First-principles data

crystal & symmetry & functional & remark & ΔH$_{mix}$ relative to AlN (Fm$\bar{3}$m) and AlP (Fm$\bar{3}$m) [meV atom⁻¹] \\
\hline
cubic Al$_{4}$PN$_{3}$ & Pm$\bar{3}$m & PET-OMAD-S (machine-learned potential) & doubtful: the cell and its end members may not have kept one structure & 563.5 \\